DFT results

monoclinic I6NbO2Ta (space group Cm, #8) by r2SCAN+D3(BJ)-ATM (remark: doubtful: it includes the strain energy of another functional's geometry) => energy of mixing from NbOI3 and TaOI3 in the C2/m structure -0.124 meV/atom